Simulation summary

1. trigonal AsNbPTa (11-20) surface (P3m1), 8.4 Å thick film: PBE E_vac − EF 4.18 eV
2. monoclinic As₂BaNi₂ (001) surface (C2/m), 11.7 Å thick film: PBE E_vac − EF 4.16 eV
3. cubic MnZn (110) surface (Pm-3m), 4.2 Å thick film: PBE (remark: not the ground state) average nearest-neighbor distance 2.631 Å, distance between the top and bottom atomic planes of the slab 2.696 Å, minimum interatomic distance 2.631 Å
4. rock-salt NaF (Fm-3m), (001) surface, 11.6 Å film: HSE06@PBE calculated bandgap 7.76 eV [expt.: bulk NaF (NaCl structure, Fm-3m): band gap 11.6 eV]